With DFT (PBEsol), we obtain for AgRuVZn (F-43m, #216) (remark: doubtful: the cell is unstable against strain in DFT) a C11 of 160.9 GPa, a C12 of 195.8 GPa and a C44 of 46.58 GPa.
With DFT (PBEsol), we obtain for MgPbSe₃Zn (P3m1, #156) (remark: doubtful: the cell is unstable against strain in DFT) a C11 of 34.55 GPa, a C12 of 59.36 GPa, a C13 of 30.05 GPa, a C33 of 79.16 GPa and a C44 of -111.7 GPa.
Calculations on NiPd₂Sn (Fm-3m, #225) with DFT (PBEsol) (remark: doubtful: the cell is unstable against strain in DFT) yield a C11 of 167.3 GPa, a C12 of 185.5 GPa and a C44 of 93.50 GPa.
With SevenNet-l3i5 (machine-learned potential), we obtain for AgAlAu₂ (P4/mmm, #123) (remark: doubtful: it relaxed to a cell whose proportions differ from the given one's by over 8%) a C11 of 121.1 GPa, a C12 of 121.0 GPa, a C13 of 122.6 GPa, a C33 of 158.0 GPa and a C44 of 16.36 GPa.